Calculated properties

When hexagonal Hf3Ti3CoAs2 (space group P-62m) is calculated with r2SCAN meta-GGA, the formation energy is -0.8 eV per atom.
We ran r2SCAN meta-GGA on orthorhombic Pu2Au3Al4Si2 (space group Cmmm) and found that its volume is 19 Å³ per atom.
We ran r2SCAN meta-GGA on hexagonal Mg3Ga (space group P63/mmc) and found that its nearest neighbours (Mg–Mg) is 3.00 Å and its nearest neighbours (Mg–Ga) is 3.02 Å.
We ran r2SCAN meta-GGA on orthorhombic TaNi2Ir (space group Cmcm) and found that its calculated band gap is 0.0 eV.
We ran r2SCAN meta-GGA on tetragonal Ta2WCr (space group P4/mmm) and found that its nearest neighbours (Ta–Cr) is 2.71 Å and its nearest neighbours (Ta–W) is 2.77 Å.
We ran r2SCAN meta-GGA on tetragonal Gd2Cu2In (space group P4/mbm) and found that its states at the Fermi level per eV per atom of its element (Gd 5d) is 0.68, its states at the Fermi level per eV per atom of its element (Gd 4f) is 0.036, its states at the Fermi level per eV per atom of its element (Cu 3d) is 0.072, its states at the Fermi level per eV per atom of its element (In 5s) is 0.021 and its states at the Fermi level per eV per atom of its element (In 5p) is 0.39.
When tetragonal BaAu2GaAl (space group I-4m2) is calculated with r2SCAN meta-GGA, the electrons per atom (filled shells, Ga 4p) is 2.5, the band centre from the Fermi level (filled shells, Ga 4p) is -3.17 eV, the electrons per atom (filled shells, Al 3p) is 2.3 and the band centre from the Fermi level (filled shells, Al 3p) is -3.18 eV.
We ran r2SCAN meta-GGA on orthorhombic La2Ir3Pd2B4 (space group Fmmm) and found that its interband ε2 (0.5 eV) is 55, its interband ε2 (0.75 eV) is 28, its interband ε2 (1 eV) is 24, its interband ε2 (1.25 eV) is 18, its interband ε2 (1.5 eV) is 19 and its interband ε2 (2 eV) is 15.
We ran r2SCAN meta-GGA on Y8P3OSe4 (space group R-3m) and found that its mean Bader charge (Y) is 1.76 e, its mean Bader charge (P) is -2.13 e, its mean Bader charge (O) is -1.59 e and its mean Bader charge (Se) is -1.51 e.
We ran r2SCAN meta-GGA on YMgPd2As2 (space group P63/mmc) (remark: metallic, and in good metals electrons carry most of the heat) and found that its bulk over shear modulus is 3.24, its longitudinal sound speed is 4.48 km/s, its transverse sound speed is 2.09 km/s, its mean sound speed is 2.36 km/s, its Debye temperature is 267 K and its minimum lattice thermal conductivity is 0.70 W/(m K).
When monoclinic Ba2MgIn2Bi4 (space group C2/m) is calculated with r²SCAN+rVV10, the elastic constant (C11) is 44.9 GPa, the elastic constant (C12) is 29.4 GPa, the elastic constant (C13) is 20.7 GPa, the elastic constant (C22) is 50.0 GPa, the elastic constant (C23) is 30.6 GPa and the elastic constant (C33) is 46.6 GPa.
When SrY2S4 (space group I-42d) is calculated with r²SCAN shifted to the HSE06 gap, the onset of direct absorption at 1 per μm is 3.43 eV, the calculated onset above band gap is 0.29 eV, the onset of direct absorption at 10 per μm is 3.81 eV, the direct absorption at 589 nm is 0.00 per μm and the efficiency of an ideal solar cell 0.5 μm thick by direct absorption is 1.8 %.
We ran r²SCAN+U shifted to the HSE06 gap on monoclinic MnTcO4Cl (space group C2/m) and found that its refractive index at 589 nm (nearly perpendicular to the ac plane) is 2.17, its refractive index at 589 nm (at 29° from a) is 2.18 and its refractive index at 589 nm (at 59° from c) is 2.23.
We ran r2SCAN meta-GGA on hexagonal La6ZnIn2 (space group P-62m) and found that its nearest neighbours (La–Zn) is 3.13 Å and its nearest neighbours (La–In) is 3.45 Å.
When monoclinic Rb2Tl2Se3 (space group C2/m) is calculated with r²SCAN+rVV10, the electrons per atom (filled shells, Rb 4p) is 6.0, the band centre from the valence band top (filled shells, Rb 4p) is -11.21 eV, the electrons per atom (filled shells, Tl 6s) is 1.6, the band centre from the valence band top (filled shells, Tl 6s) is -5.30 eV, the electrons per atom (filled shells, Tl 6p) is 1.3 and the electrons per atom (filled shells, Se 4p) is 4.7.
When rhombohedral Mg2HfZn9 (space group R-3m) is calculated with r2SCAN meta-GGA, the plasma frequency is 3.96 eV, the rms Fermi velocity is 5.14 ×10⁵ m/s, the resistivity times mean free path is 17.5 ×10⁻¹⁶ Ω m², the lowest plasma frequency is 3.46 eV, the highest plasma frequency is 4.19 eV and the resistivity times mean free path along best axis is 15.5 ×10⁻¹⁶ Ω m².
When monoclinic Cu2TiSe3 (space group C2/m) is calculated with r2SCAN meta-GGA, the elastic constant (C46) is 0.2 GPa.
We ran r2SCAN meta-GGA on tetragonal Nb2MoPd (space group P4/mmm) and found that its formation energy is -0.2 eV per atom.
When monoclinic K2YPuS4 (space group P2/m) is calculated with r²SCAN+rVV10, the formation energy is -2.1 eV per atom.
When tetragonal ScZrIn2 (space group P4/mmm) is calculated with r2SCAN meta-GGA, the mean Bader basin volume (Sc) is 13.9 Å³, the mean Bader basin volume (Zr) is 18.6 Å³ and the mean Bader basin volume (In) is 27.9 Å³.
We ran r²SCAN+rVV10 shifted to the HSE06 gap on monoclinic RbSrMgBr5 (space group C2/c) and found that its refractive index at 589 nm (perpendicular to the bc plane) is 1.68, its refractive index at 589 nm (along c) is 1.69 and its refractive index at 589 nm (along b) is 1.69.
We ran r2SCAN meta-GGA on BaGaAsF (space group P4/nmm) and found that its mean Bader charge (Ba) is 1.57 e, its mean Bader charge (Ga) is 0.30 e, its mean Bader charge (As) is -1.00 e and its mean Bader charge (F) is -0.87 e.
We ran r2SCAN meta-GGA on monoclinic Mg5In12Sn2 (space group C2/m) and found that its volume is 25 Å³ per atom.
When rhombohedral KIn2AcBr6 (space group R3) is calculated with r²SCAN+rVV10, the field gradient Vzz (K) is 1.35 ×10²¹ V/m², the field gradient's asymmetry (K) is 0.00, the quadrupole coupling size (K) is 1.97 MHz, the highest NQR line (K) is 0.985 MHz, the field gradient Vzz (Ac) is 8.77 ×10²¹ V/m² and the field gradient's asymmetry (Ac) is 0.00.
We ran r2SCAN meta-GGA on rhombohedral Y2Co3Ge (space group R-3m) and found that its volume is 17 Å³ per atom.
We ran r2SCAN meta-GGA on orthorhombic Y4InSi3 (space group Pmm2) and found that its interband ε2 (3 eV) is 13 and its interband ε2 (5 eV) is 9.0.
When tetragonal Ti2FeIr2AuAl2 (space group P-4m2) is calculated with r2SCAN meta-GGA, the calculated band gap is 0.0 eV.
We ran r2SCAN meta-GGA on orthorhombic BaPd2In5 (space group Immm) and found that its electrons per atom (filled shells, Ba 5p) is 6.0, its band centre from the Fermi level (filled shells, Ba 5p) is -13.81 eV, its electrons per atom (filled shells, Pd 4d) is 9.3, its band centre from the Fermi level (filled shells, Pd 4d) is -3.29 eV, its electrons per atom (filled shells, In 5s) is 1.2 and its band centre from the Fermi level (filled shells, In 5s) is -5.51 eV.
We ran r²SCAN+U on LaCoSeO6 (space group P312) and found that its field gradient Vzz (La) is -20.2 ×10²¹ V/m², its field gradient's asymmetry (La) is 0.00, its quadrupole coupling size (La) is 100 MHz, its highest NQR line (La) is 21.5 MHz, its field gradient Vzz (Co) is 0.71 ×10²¹ V/m² and its field gradient's asymmetry (Co) is 0.00.
When monoclinic Zr2Rh4In3 (space group C2/m) is calculated with r2SCAN meta-GGA, the unscreened plasma energy of free electrons is 3.75 eV, the least unscreened plasma energy over polarisations is 2.68 eV, the lowest plasmon is 13.67 eV, the sunlight absorbed by an opaque piece is 46 %, the daylight through a 10 nm film is 20 % and the width of hyperbolic range is 0.07 eV.
When rhombohedral RbDyS2 (space group R-3m) is calculated with r²SCAN+rVV10, the elastic constant (C11) is 96.8 GPa, the elastic constant (C12) is 26.0 GPa, the elastic constant (C13) is 28.3 GPa, the elastic constant (C33) is 87.7 GPa, the elastic constant (C44) is 30.9 GPa and the elastic constant (C14) is 11.8 GPa.
When monoclinic Mn2Rh4Ir3 (space group C2/m) is calculated with r2SCAN meta-GGA, the sizes of spin moments (with spin-orbit coupling, Mn) is 3.63 μB.